Simulation summary

| Compound | Symmetry | System | Functional | Remark | Result |
|---|---|---|---|---|---|
| gas-phase dissociation TiCpMe2⁻ → TiCpMe⁻ + CH3 | - | - | ωB97M-V//ωB97X-D3(BJ) | not checked against measurements; a ground state's spin is unsure | E<sub>diss</sub> at 0 K 2.98 eV |
| gas-phase reaction Al2(CH3CH2CH2CH2)2(CH3)4 → 2 Al(CH3CH2CH2CH2)(CH3)2 | - | - | rev-vdW-DF2//PBE0-D3(BJ) | not checked against measurements | enthalpy of dissociation at 298 K 75.7 kJ/mol |
| O migration toward the Al/Sc-terminated (111) face of Al<sub>3</sub>Sc from just beneath it | - | 1.1 O/nm², most stable site at 2.15–4.3 Å depth → most stable site at depth ≤ 2.15 Å | r2SCAN+rVV10 + harmonic transition-state theory on rescaled rev-vdW-DF2 geometries and vibrations | not checked against measurements | log₁₀[k(200 °C)/s⁻¹] 11.4; log₁₀[k(300 °C)/s⁻¹] 11.7; log₁₀[k(400 °C)/s⁻¹] 11.9 |
| Co_2 cluster on the clean m-HfO<sub>2</sub>(-111) surface | - | - | r2SCAN+rVV10 | this method missed its lab check; reactions weren't searched for, so a lower one may exist | energy of a surface-bond-breaking form relative to the ground-state intact form 0.07 eV |
| IGZO | #10 | gallium-site gold (Au<sub>Ga</sub>), Ga and Zn ordered in rows, charge +1, spin 1/2, about Cs symmetry, nucleus: Zn with 4 O at 1.95 to 2.00 Å, 2.0 Å from the atom with the most spin, mean of 2 alike | DFT-HSE06 | the isotropic part lacks core polarization | isotropic part of the zinc-67 hyperfine coupling -11.1 MHz; axial component (A∥ − A<sub>iso</sub>)/2 of the ⁶⁷Zn hyperfine tensor 1.92 MHz |
| NHNH adsorbed on the Hf/N termination of HfN(100) | - | - | detailed balance with unit sticking on rev-vdW-DF2 | this method missed its lab check on binding energies; the program warned about an electronic state | base-10 logarithm of the desorption rate constant in s⁻¹ at 200 °C -15.2; base-10 logarithm of the desorption rate constant in s⁻¹ at 300 °C -9.6; base-10 logarithm of the desorption rate constant in s⁻¹ at 400 °C -5.8 |
| amorphous indium gallium zinc oxide with an atomic ratio of In:Ga:Zn = 3:2:1 | - | O atom (bonded to 1 In, 1 Ga and 1 Zn; 3.79 Å from the defect) at an O vacancy (charge +2; the missing O was bonded to 2 In and 1 Zn; nearest metals In at 2.3 Å, In at 2.6 Å, Zn at 2.8 Å, Ga at 2.9 Å and Ga at 3.4 Å) | HSE06 on r2SCAN geometries | such values missed their lab check; a learned potential made the glass | ¹⁷O quadrupole coupling constant (C_Q) -3.75 MHz |
| Si(100)-(2×1), with one NH2 and one H on each dimer, and every NH2 on the same side of the row | - | C atom (in C9H24HfN3; bonded to 3 H and N; one of 3 alike) of the adsorbed product of the step N-H* + Hf(NEtMe)4 → N-Hf(NEtMe)3* + HNEtMe, coverage 0.85 per nm² | PBEsol ΔSCF on r2SCAN+rVV10 geometries | not checked against measurements; the product may have lower forms | C 1s BE shift with respect to C attached to 3 H and one N in gas-phase tetrakis(ethylmethylamino)hafnium -1.09 eV |
| amorphous Si3N4 with 4.3 NH2 and 4.3 NH per nm² | - | reaction BuNH2 → C4H10N* + H* (by N-H scission, opening one of the surface's Si-N bonds; BuNH2 = butylamine), 1.16 nm² cell, gas at 10 Pa | transition-state theory on optB88-vdW//r2SCAN+rVV10 | r2SCAN+rVV10 missed its lab check on sticking probabilities; its edge-sharing tetrahedra may be unusually reactive; one patch of a glass that a learned potential made; the slab has a lower form; with estimated vibrations | log10[k(250 °C)/s⁻¹] for the adsorbed precursor state reacting -1.3 |
| amorphous InZnO_x (In/Zn = 5/1) | - | In atom (bonded to 6 O; 2.49 Å from the defect) at interstitial H (charge -1; as a hydroxyl; nearest metals Zn at 2.1 Å, In at 2.5 Å, In at 2.5 Å, In at 2.6 Å and In at 3.2 Å) | LAK on r2SCAN geometries | such values missed their lab check, which had only other elements; a learned potential made the glass; it may ionize in a larger cell; metals trap two of the electrons, and in HSE06 such forms are almost never as stable as charge +1 | ¹¹⁵In C_Q 122 MHz |
| Σ5 (001) twist grain boundary in rock-salt TiN | - | - | DFT-r2SCAN | not checked against measurements | excess energy of the grain boundary per unit area 2.335 J/m2; excess volume per unit area 0.51 Å |
| gaseous BCl2(Me-amd)⁻ | - | doublet, anion of: dichloro(N,N'-dimethylacetamidinato)borane | ωB97X-D3(BJ) | - | zero-point vibrational energy (ZPVE) 3.723 eV |
| TiSi2 | Fddd | C54 structure, axes b < a < c, in uniaxial strain normal to (100), lateral lattice held | DFT-r2SCAN | - | true tensile stress at 12% strain 20.7 GPa; true tensile stress at 15% strain 12.6 GPa |
| AlH(OH<sub>2</sub>) + H⁻ channel of DEA to gaseous AlH<sub>2</sub>(OH<sub>2</sub>) | - | - | B2GP-PLYP-D3(BJ)//ωB97X-D3(BJ) | not checked against measurements; a structure keeps a stray imaginary mode | 0 K thermochemical limit for the reaction 1.77 eV |
| gas-phase protolysis Ir(MeCp)(cod) + CH3OH → Ir(CH3O)(cod) + MeCpH | - | MeCpH: 1-methylcyclopentadiene, cod: 1,5-cyclooctadiene | ωB97M-V//ωB97X-D3(BJ) | this method missed its lab check on activation energies; the saddle lies below the separated products; part of the path wasn't followed, so the barrier may be higher | enthalpy barrier at 298 K with respect to the free reactants on the singlet potential energy surface 113.1 kJ/mol |
| amorphous InZnO_x (In/Zn = 1/3) | - | O atom (bonded to 2 In and 2 Zn; 3.69 Å from the defect) at interstitial H (charge -1; as a hydroxyl; nearest metals Zn at 2.4 Å, Zn at 2.5 Å, Zn at 2.6 Å, Zn at 2.6 Å and Zn at 2.7 Å) | DFT-r2SCAN | such values missed their lab check; a learned potential made the glass; it may ionize in a larger cell; metals trap two of the electrons, and in HSE06 such forms are almost never as stable as charge +1; the sign means little, as η is near 1 | ¹⁷O quadrupole coupling constant (C_Q) 1.61 MHz; EFG tensor asymmetry 0.98 |